r2SCAN+U run on MnF3 (manganic fluoride) (space group P42/mnm) finished: largest sphere-integrated spin magnetisation = 3.30 μ_B, total energy of the lowest non-AM ordering minus that of the lowest AM ordering = -53 meV per magnetic atom [experimental value: MnF3 (monoclinic, C2/c): ordered moment = 4 μB (for Mn, neutron diffraction)]
r2SCAN meta-GGA run on Al3Ca5 (space group I4/mcm) finished: magnetic moment per atom = 0.01 μB per atom
r2SCAN+rVV10 shifted to the HSE06 gap run on VCs2Se2S (space group C2/m) finished: refractive index along the b axis at 589 nm = 2.03, n (λ = 589 nm, E at 11° to a) = 2.35, refractive index (589 nm, 47° from c) = 2.51
r2SCAN meta-GGA run on Tb(HCO2)3 (terbium triformate) (space group R3m) finished: shortest H–C bond length = 1.10 Å, shortest C–O bond length = 1.25 Å, shortest Tb–O bond length = 2.37 Å
r2SCAN meta-GGA run on NiCo2ScB (space group P4/mmm) finished: modulus of rigidity (G) = 87.7 GPa, modulus of elasticity in tension = 220 GPa, Poisson ratio = 0.26, density ρ = 6.65 g/cm3, bulk modulus = 151 GPa, universal elastic anisotropy (AU) = 0.96
r2SCAN+U run on WFr3F8 (space group I-42m) finished: ΔEf = -2.96 eV atom⁻¹
r2SCAN meta-GGA run on CrMnFe6 (space group R-3m) finished: intraband plasma frequency = 3.50 eV, √⟨v_F²⟩ = 2.70 ×10⁵ m/s, ρλ = 12.5 ×10⁻¹⁶ Ω m², min. plasma freq. = 3.17 eV, maximum Drude plasma frequency = 3.65 eV, ρλ along the most favorable axis = 12.1 ×10⁻¹⁶ Ω m²
r2SCAN meta-GGA run on InZrHf6 (space group Amm2) finished: calculated band gap with SOC = 0.00 eV
r2SCAN+rVV10 shifted to the HSE06 gap run on TaBr2Cl2 (space group Immm) finished: calculated excess of the optical onset over the energy gap = 0.66 eV, E_onset (direct absorption, α = 10/μm) = 3.70 eV, optical absorption coefficient for vertical transitions at a wavelength of 589 nm = 0.00 per μm, ideal solar conversion efficiency of a 0.5 micron thick PV cell without phonon-assisted absorption = 7.8 %
r2SCAN meta-GGA run on Al12Ru4U3 (space group P63/mmc), Mössbauer hyperfine parameters of 99Ru finished: mean isomer shift δ with respect to metallic ruthenium = -0.23 mm/s
r2SCAN meta-GGA run on NiGa2 (space group I4/mmm) finished: imaginary dielectric function ε2 (interband only) at 3 eV = 17, imaginary dielectric function ε2 (interband only) at 5 eV = 8.8
r2SCAN meta-GGA run on PaO5As (space group C2/c) finished: mean atomic volume = 16.8 Å3/atom